With HSE, we obtain for ordered Zn₀.₅Hg₀.₅Se in No. 156 a calculated band gap of 0.61 eV.
With HSE, we obtain for AgCu₂ in No. 194 a calculated band gap of 0.00 eV.
Calculations on Pd (+1.2% [110] uniaxial strain) with LDA yield a calculated band gap of 0.00 eV. When unstrained Pd (Fm-3m) is measured, the band gap is 0 eV (a metal, no gap).
With r2SCAN+SOC, we obtain for MoPt3 in Pm-3m (on the lattice of CrPt3) a calculated band gap of 0.00 eV.
With GGA-PBEsol, we obtain for ScAuO₂ in No. 166 ((0001) biaxial strain, ε∥ = +3%, ε⊥ = 0) a calculated band gap of 1.96 eV.
With HSEsol, we obtain for Ti₆Mo₂CuNi₃ in No. 107 a calculated band gap of 0.00 eV.
With DD-RSH-CAM, we obtain for Li₂TiN₂ in No. 164 (-1.2% [1-100] uniaxial strain) a calculated band gap of 2.14 eV.
Calculations on Zn₂P₂Se₅S in No. 1 with GW (G0W0 from r2SCAN) yield a calculated band gap of 2.62 eV.
With r²SCAN, we obtain for Pb₂GeSe₂Te in No. 156 a calculated band gap of 0.92 eV.
With HSE, we obtain for MgCdSi2As4 in I-4 (-2.4% uniaxial strain along [110]) a calculated band gap of 1.97 eV.
With HSE, we obtain for CdGaSbS in No. 160 a calculated band gap of 0.87 eV.
With DSH, we obtain for KInO₂ in No. 194 (+1% equibiaxial strain in (11-20)) a calculated band gap of 5.06 eV.